Computed values

Within DFT-PBEsol, MgCdHg3Te5 (R3m, no. 160) (remark: without LO-TO splitting) is found to have a highest Γ-point phonon frequency of 252 cm^-1.
HfTi2B6 (P6/mmm, no. 191) was studied in DFT-PBEsol, where its volume per atom equals 8.9 Å3/atom.
Ga2Al2P3Bi (P3m1, no. 156) was studied in mBEEF, where its calculated energy gap equals 0.00 eV.
ZrGeO4 (C2/m, no. 12) was studied in TM, where its CBM effective mass equals 0.54 mₑ.